DFT results

Si3H8(ads) → SiH3SiH2(ads) + SiH3(ads) on NiSi2(111) (Si termination, Si precoverage 15.6 nm⁻²), surface cell area 1.15 nm² by rev-vdW-DF2 => Si···Si distance in the TS, breaking bond 2.65 Å, TS imaginary mode frequency with a frozen slab (absolute value) 285 cm^-1, total net Bader charge of the adsorbed species in the TS geometry -0.10 e, zero-point energy correction to the forward activation energy -0.04 eV
reaction Si2Cl6* → 2 SiCl3* on Co/Si-terminated CoSi(100) precovered with 0.6 iPr-dad per nm², 1.56 nm² cell, iPr-dad: 1,4-diisopropyl-1,4-diazabutadiene by rev-vdW-DF2 (remark: the saddle is mainly another motion than the bond's breaking; further bonds break past the saddle) => Si···Si distance in the TS, breaking bond 2.56 Å, TS imaginary mode frequency with a frozen slab (absolute value) 67 cm^-1, total net Bader charge of the adsorbed species in the TS geometry -0.94 e, zero-point energy correction to the forward activation energy -0.04 eV